First-principles data

Ag1 Cr3 O8 (C2/m) was studied in HSE06, where its calculated energy band gap equals 2.4 eV. K1 La1 Pa1 S4 (Imma) was studied in r2SCAN+rVV10, where its minimum protactinium–sulfur bond distance d_min equals 2.72 Å, its minimum lanthanum–sulfur bond distance d_min equals 2.89 Å and its minimum potassium–sulfur bond distance d_min equals 2.98 Å. N2 O1 Zr2 (Pnma) was studied in r2SCAN, where its minimum zirconium–nitrogen bond distance d_min equals 2.17 Å and its minimum zirconium–oxygen bond distance d_min equals 2.26 Å. Br1 Cl1 Gd1 H1 (P3̄m1) was studied in r2SCAN+rVV10, where its separation of the two highest valence bands in the VBM spin channel equals 0.18 eV. Within HSE06, Cs1 H4 K2 Rb1 (I4/mmm) is found to have a calculated minimum direct band gap of 3.31 eV and a calculated band gap including spin-orbit coupling of 3.30 eV. B1 O20 P5 Sr6 (I4̄c2) was studied in r2SCAN, where its in-plane (ab) electron effective mass equals 0.56 mₑ and its effective mass of electrons along the crystallographic c axis equals 0.61 mₑ. Within r2SCAN+rVV10, Br4 Ca1 Cs1 Rb1 (I4mm) is found to have a V/N of 39 A^3/atom. Ca1 Pt2 Y2 (P4/mbm) was studied in r2SCAN, where its V/N equals 24 A^3/atom. Bi1 O6 Pt2 (P3̄1m) was studied in r2SCAN, where its average Bader charge of Bi equals 2.17 e, its average Bader charge of Pt equals 1.72 e and its average Bader charge of O equals -0.94 e. Within r2SCAN, Au1 Mg4 Y1 (P6̄2m) is found to have a ρλ along the worst axis of 26.5 ×10⁻¹⁶ Ω m². Mg1 O10 P2 V2 (C2/m) was studied in r2SCAN+U, where its elastic stiffness C44 equals 44.3 GPa, its elastic stiffness C55 equals 60.4 GPa, its elastic stiffness C66 equals 24.4 GPa, its elastic stiffness C15 equals -8.0 GPa, its elastic stiffness C25 equals 9.1 GPa and its elastic stiffness C35 equals -37.2 GPa. Within r2SCAN+rVV10 shifted to the HSE06 gap, Cu1 O2 Rb5 Te1 (P4/mmm) is found to have a long-wavelength limit of the optical refractive index n_∞ of 1.80, an electronic part of the relative permittivity (ε_el) of 3.25, a n(589 nm) of 1.88, a double refraction at long wavelengths of 0.037, a Δn at 589 nm of 0.054 and a threshold energy for direct absorption of 1 per micrometer of 2.72 eV. Ag1 La4 (I4/mmm) was studied in r2SCAN, where its position of the reflectivity dip equals 630 nm and its reflectance at the dip equals 60 %. As2 Co3 O8 (I4̄) was studied in r2SCAN+U shifted to the HSE06 gap, where its n_o(589 nm) equals 1.97 and its index of refraction for c-polarized light (589 nm) equals 1.91. BaIn6 (P4/nbm) was studied in r2SCAN, where its reflectance at 450 nm equals 67 %, its reflectance at 550 nm equals 64 %, its reflectance at 633 nm equals 63 % and its reflectance at 650 nm equals 63 %. Within r2SCAN, Cu1 Ni8 Pt2 (C2/m) is found to have an E_form of 0.0 eV per atom.